Q: What does DFT (PBE) give for Ba2CaScSi2 [P-4m2]?
A: The E$_{f}$ is -0.40 eV per atom.